Within DD-r2SCAN, the Mg-Li pair (Mg$_{Ga}$–Li$_{Ga}$) in α-GaN (total magnetic moment 2 μB for q = -1 and 1 μB for q = -2) (remark: the pair isn't bound at some charges; such values missed their lab check) is found to have an effective vibrational quantum ħΩ at charge -1 along the generalized coordinate Q between charge states -1 and -2 of 36 meV, a ΔE$_{rel}$ at q = -2, initial geometry q = -1 of 0.79 eV, a Huang–Rhys factor in charge state -2, starting from the geometry of charge state -1 of 17, an effective vibrational quantum ħΩ at charge -2 along the generalized coordinate Q between charge states -1 and -2 of 42 meV and a spectral width of the emission at T = 0 K (e⁻ capture, initial q = -1) of 0.46 eV.